DFT results

Al2 P1 Sb1 in P-4m2, tetragonal was studied in PET-MAD-S 1.6 (machine-learned potential), where its Θ_D (elastic) equals 361.7 K.
The (110) surface of Be1 C1 N2 in I-42d, tetragonal (8.1 Å thick) was studied in r²SCAN, where its E_vac − E_VBM equals 6.81 eV.
Magnesium-site indium in magnesium mercury oxide (MgHgO2) in R-3m, rhombohedral (1 out of 13) was studied in r²SCAN (remark: doubtful), where its substitution energy E_sub equals 2.75 eV.
A neutral Si vacancy in Mn3Si in Fm-3m (32-atom cell) was studied in GGA-PBEsol (remark: doubtful: the cells may be in different spin or electronic states, so their differences needn't come from the stated change), where its DOS within ~0.4 eV of E_F equals 0.958 states/eV per atom, its electron spin polarization in an energy window around E_F equals -47.19 %, its total spin moment m_s of the cell equals 3.443 μ_B and its maximum site-projected spin moment equals 2.011 μ_B.
Within r²SCAN, the (10-11) surface of hexagonal Gd2O2S in P-3m1, trigonal (11.8 Å thick) is found to have an EA of 1.48 eV.
Within r²SCAN, the (11-20) surface of chromium nitride (Cr3N) in P6322, hexagonal (11.5 Å thick) is found to have a DOS within ~0.2 eV of E_F of 0.896 states/eV per atom.
The (110) surface of TaPd5Al4 intermetallic in P4/mmm, tetragonal (6.3 Å thick) was studied in HSE (remark: doubtful: it includes the strain energy of another functional's geometry), where its surface energy γ equals 1.50 J/m².
Within GGA-PBEsol, indium-site platinum in indium gallium zinc oxide (InGaZnO4) in R3m, rhombohedral (1 out of 4) (remark: doubtful) is found to have a total spin moment m_s of the cell of 0.156 μ_B and a maximum site-projected spin moment of 0.076 μ_B.
Within HSE, silver-site platinum in Au5Ag intermetallic in P-6m2, hexagonal (1 out of 4) is found to have a substitution energy E_sub of 0.14 eV.
Within GGA-PBEsol, ZrAuIn in F-43m is found to have a mean atomic volume of 22.0 Å^3/atom.
Sc4CoRh5Sn4 intermetallic in Pm, monoclinic was studied in HSE, where its calculated band gap E_g equals 0.00 eV.
A neutral In vacancy (site 3 of 3) in In5As2Sb3 in C2/m (30-atom cell) was studied in GGA-PBEsol, where its DOS within ~0.4 eV of E_F equals 0.471 states/eV per atom.
Selenium-site antimony in Cd5 Mg1 S5 Se1 in P3m1, trigonal (1 out of 4) was studied in HSE, where its calculated energy separation between the highest filled and lowest empty states equals 0.000 eV.
Within GGA-PBEsol, the (11-20) surface of scandium zirconium tin carbide (ScZrSnC) in P-6m2, hexagonal (6.7 Å thick) is found to have a DOS within ~0.2 eV of E_F of 0.651 states/eV per atom.
Within HSE, Te substituting for Si (site 2 of 2) in alpha-Si3N4 in P31c (1 in 12) (remark: doubtful: it includes the strain energy of another functional's geometry) is found to have a substitution energy E_sub of 8.57 eV.
Within GGA-PBEsol, FeNi5 in P4/mmm is found to have a C13 of 177.6 GPa, a C33 of 322.2 GPa, a C44 of 145.9 GPa, a maximum site-projected spin moment of 2.557 μ_B, a Hill-averaged Poisson ratio of 0.295 and an isotropic aggregate V_P of 6.253 km/s.